Simulation summary

Q: What does r2SCAN+rVV10 give for an inhibitor layer of FC6H4NH2 (bound by FC6H4NH2 → C6H5NF* + ½ H2) on clean (111) surface of copper (surface cell area 1.48 nm², 0.7 molecules nm⁻²)?
A: The mean interatomic distance of the N-Cu bonds to the surface is 2.00 Å, the mean interatomic distance of the C-Cu bonds to the surface is 2.37 Å, the average Bader partial charge of the largest surface-bound fragment of a molecule is -0.46 e and the dipole moment change per cell with respect to the uninhibited surface (positive end outward = positive) is 0.43 e Å.

Task: estimate the r2SCAN+rVV10 result for a full inhibitor layer of aniline (bound by aniline + OH* → C6H6N* + H2O) on Cu<sub>2</sub>O(100) with 5.6 bridging OH/nm² (model of native copper oxide) (surface cell area 1.43 nm², 4.2 molecules nm⁻²).
Answer: mean interatomic distance of the N-Cu bonds to the surface 1.89 Å, average Bader partial charge of the largest surface-bound fragment of a molecule -0.51 e and dipole moment change per cell with respect to the uninhibited surface (positive end outward = positive) 0.07 e Å